## AgCu5 (space group P4/mmm, #123)
EAM (force field) results
K0: 142 GPa

## AgGaSe3Zn (space group P1, #1)
DFT (PBEsol) results
K0: 61 GPa

## Hg2MgSSe2 (space group P1, #1)
r2SCAN meta-GGA results
K0: 52 GPa

## NTi2 (space group P-31m, #162)
MACE-MPA-0 (machine-learned potential) results
K0: 195 GPa